Calculated properties

Crystal & Symmetry & Case & Theory & Remark & Result & observed \\
\hline
RuIrNi3Al5 & P4mm & +2% biaxial strain in the (001) plane & PET-OMAD-S (machine-learned potential) & - & strain energy 8.183 meV/atom; direction-averaged in-plane stress σip (positive for tension) 5.382 GPa & - \\
Hf2Ir2Co2ZnIn & P-4m2 & - & PBEsol+SOC & - & computed electronic band gap 0.00 eV & - \\
NbMn₂MgO₆ & P1 & - & HSE06 & - & net magnetic moment μ 0.10 Bohr magnetons per atom & - \\
rock salt indium nitride & - & - & LDA & - & density of states within about 0.2 eV of the Fermi energy 0.038 states/eV per atom & - \\
AlGa₃N₂As₂ & Pm & under biaxial strain of -2% in the (001) plane & PET-OMat-S (machine-learned potential) & - & volume 16.3 Å3/atom & - \\
CsSbN₂ & Fd3̄m & at 1 GPa & evGW0@r2SCAN & - & computed direct gap Eg,dir 1.883 eV & - \\
HfBi₂PbO₆ & R3 & - & DD-RSH-CAM & - & absorption edge at α = 10 μm⁻¹ 4.206 eV; R at 589 nm 16.59 %; refractive index n (λ = 589 nm) 2.374; 589 nm extinction coefficient 0.000; refractive index n (λ = 193 nm) 2.864; 193 nm extinction coefficient 1.444 & - \\
MnCaCl₅ & C2/c & - & r2SCAN & - & net magnetic moment μ 0.57 Bohr magnetons per atom & - \\
In5AlGa2PAs7 & Pm & -3% biaxial strain in the (100) plane & B3PW91 & - & computed electronic band gap 1.09 eV & - \\
NiAgCo₄ & P6̄m2 & - & HSE06 & - & formation energy -0.01 eV atom⁻¹ & - \\
CoIr₃ & I4/mmm & uniaxial strain ε = -1% along [001] & HSE06 & - & density of states within about 0.2 eV of the Fermi energy 0.526 states/eV per atom; near-EF spin polarization -18.67 %; maximum local spin moment 2.263 μ_B & - \\
AlAu₂Mg & Fm3̄m & - & PBEsol & - & formation energy -0.52 eV atom⁻¹ & - \\
Fe2Co3Pt & P-3m1 & - & EAM (force field) & without LO-TO splitting & highest phonon wavenumber at q = 0 (without LO–TO splitting) 297 cm-1 & - \\
Al₂ZnW & I4/mmm & - & r2SCAN & - & formation energy -0.16 eV atom⁻¹ & - \\
Nb₅Sb & Cmmm & - & r2SCAN & - & computed electronic band gap 0.00 eV & - \\
GaAl4As4Sb & Imm2 & -1.5% biaxial strain in the (001) plane & PBEsol & doubtful & electron effective mass 0.14 mₑ & - \\
Pd₅Si & P6̄2m & - & PET-OMat-S (machine-learned potential) & - & C11 173.1 GPa; C12 203.0 GPa; C13 142.4 GPa; C33 247.3 GPa; C44 -5.02 GPa & - \\
TaNbRu2Cu4 & Pmm2 & +1% uniaxial strain along [001] & PET-OMAD-S (machine-learned potential) & - & strain energy 0.590 meV/atom; uniaxial tensile stress (negative in compression) 1.427 GPa & - \\
4H-Ag & P63/mmc & -1% uniaxial strain along [0001] & r2SCAN & - & computed electronic band gap 0.00 eV & unstrained Ag (phase not stated): band gap = 0 eV (a metal, no gap) \\
LiAuH2S2 & Pm & at 3 GPa & PBEsol & doubtful & b 4.259 Å & - \\
ScSrS₂ & R3̄m & - & RPA@r2SCAN & - & formation energy -2.23 eV atom⁻¹ & - \\
Ru₂P₂SeS & P1̄ & P1̄ site ordering, fraction of unlike pairs = 36% & r2SCAN & - & formation energy -0.60 eV atom⁻¹ & - \\
half-Heusler PtTiGe & - & under biaxial strain of +2.4% in the (110) plane & TASK & - & hole eff. mass (directional harmonic avg.) 0.548 mₑ & - \\
CsNiF3 & Pm-3m & - & r2SCAN & - & computed electronic band gap 2.98 eV & - \\